{"formula": "amorphous InGaZnO4 (cooled at 3 K/ps)", "case": "Ga atom (bonded to 4 O at 1.82 to 1.93 Å), defect-free, quenched sample 4", "xc": "LAK on r2SCAN geometries", "remark": "such values missed their lab check; a learned potential made the glass; the sign means little, as η is near 1", "⁷¹Ga QCC (C_Q) [MHz]": 11.3}